{"formula": "hydroxylated rutile SnO2(110), with 4.7 terminal OH and 4.7 bridging OH per nm²", "case": "etch step *Sn + *OH + HF(g) → *Sn-F + H2O(g) (HF turning OH into H2O), 1.29 nm² cell", "xc": "r2SCAN+rVV10", "remark": "sensitive to the slab's thickness", "Sn-F distance in the product between the atoms that were meant to bond [Å]": 3.76}